- CuMnSnSe4 (Imma), neutral Sn-on-Mn antisite, 28-atom cell, from the pure elements: GAM (remark: doubtful: it includes the strain energy of another functional's geometry) formation energy 1.33 eV
- Mg3Pb5S7Se (Cm), neutral S vacancy (site 5 of 7), 48-atom cell, from the pure elements: r²SCAN+SOC (remark: doubtful: it includes the strain energy of another functional's geometry) formation energy 3.35 eV
- Zr5Ga2Sb (No. 69), Ga(Zr) (q = 0) (11-fold site), 32-atom cell, from the pure elements: r2SCAN formation energy 1.14 eV
- PtAgF6 (No. 148), V(F) (q = 0), 32-atom cell, from the pure elements: r2SCAN formation energy 2.87 eV
- Ca2MgZnBi4 (No. 119), V(Ca) (q = 0), 32-atom cell, from the pure elements: WC (remark: doubtful: it includes the strain energy of another functional's geometry) formation energy 2.67 eV
- Mo3S3Se2Te (No. 156), V(Mo) (q = 0) (next to 6 S), 36-atom cell, from the pure elements: r2SCAN (remark: doubtful: it includes the strain energy of another functional's geometry) formation energy 6.51 eV
- Be2Hg2STe3 (Pmm2), neutral S-on-Te antisite (next to 2 Be), 32-atom cell, from the pure elements: HSE06 (remark: doubtful: it includes the strain energy of another functional's geometry) formation energy -0.35 eV
- Y2Sc3InN6 (No. 25), V(Sc) (q = 0) (site 1 of 3), 24-atom cell, from the pure elements: PBEsol (remark: doubtful) formation energy 9.57 eV
- ScNi2Al3 (P63/mmc), neutral Al-on-Ni antisite, 48-atom cell, from the pure elements: r²SCAN+rVV10 formation energy 1.15 eV
- La3Zn2Ga (No. 65), La(Zn) (q = 0), 24-atom cell, from the pure elements: PET-MAD-S 1.6 (machine-learned potential) formation energy 0.89 eV
- MoPd6Zn (No. 123), Zn(Pd) (q = 0) (next to 4 Mo and 8 Pd), 32-atom cell, from the pure elements: PET-OMat-S (machine-learned potential) formation energy -0.10 eV
- CsNaPtAs2 (No. 15), V(Na) (q = 0), 30-atom cell, from the pure elements: HSE06 (remark: doubtful: it includes the strain energy of another functional's geometry) formation energy 1.62 eV
- Chevrel-phase NaMo6Se8, V(Mo) (q = 0), 30-atom cell, from the pure elements: r2SCAN formation energy 2.52 eV
- Ni3Sn2Sb2 (No. 1), V(Ni) (q = 0) (next to 2 Ni, 3 Sb and 3 Sn), 35-atom cell, from the pure elements: r2SCAN formation energy 0.75 eV
- Ti8Al3 (No. 12), V(Al) (q = 0) (next to 12 Ti), 33-atom cell, Al-rich: HSE06 (remark: doubtful: it includes the strain energy of another functional's geometry) formation energy 3.82 eV
- MgYPt6 (P4/mmm), neutral Y-on-Pt antisite (next to 4 Mg and 8 Pt), 32-atom cell, from the pure elements: r2SCAN formation energy -1.46 eV
- HfZrO4 (HZO) (No. 109), Cu(i) (q = 0), 24-atom cell, from the pure elements: r²SCAN+D3(BJ) formation energy 5.73 eV
- Nb3Ru4Ga (No. 166), Nb(Ga) (q = 0), 32-atom cell, from the pure elements: PBEsol formation energy 1.42 eV
- Sc3TlB (Pm-3m), neutral Sc vacancy, 35-atom cell, from the pure elements: optB88-vdW (remark: doubtful: it includes the strain energy of another functional's geometry) formation energy 3.55 eV
- CaScPt2Al (I-4m2), neutral Ca-on-Sc antisite, 45-atom cell, from the pure elements: SevenNet-l3i5 (machine-learned potential) formation energy 1.39 eV
- Ta2Nb3Ru5 (No. 10), V(Ta) (q = 0), 30-atom cell, from the pure elements: LDA (remark: doubtful: it includes the strain energy of another functional's geometry) formation energy 3.99 eV
- Pb4S3Se (No. 2), Se(S) (q = 0) (site 2 of 4), 32-atom cell, from the pure elements: LDA (remark: doubtful: it includes the strain energy of another functional's geometry) formation energy 0.08 eV
- InGa4NAs4 (No. 160), V(N) (q = 0), 40-atom cell, from the pure elements: r2SCAN formation energy 1.17 eV
- MgSn2HgTe4 (No. 10), V(Sn) (q = 0) (site 2 of 2), 32-atom cell, from the pure elements: AM05 (remark: doubtful: it includes the strain energy of another functional's geometry) formation energy 0.51 eV